Task: estimate the r2SCAN on r2SCAN+rVV10 geometries result for a surface Rh atom (bonded to H and 9 Rh, and to Si of the adsorbate; 0.1 Å above the adsorbate-free surface's top heavy atom; one of 4 alike) beside reacted Si2H6 (split into H2Si2 (on Rh) and 4 × H (on Rh)) on clean Rh(111) surface (coverage 1.01 per nm²) (remark: other products may be lower).
Answer: Rh Bader charge (ground state) -0.31 e, Q_Bader of Rh (final state, incl. core-hole charge) -0.35 e and initial-state ΔBE(Rh 3d5/2) range across like atoms (max − min) 0.11 eV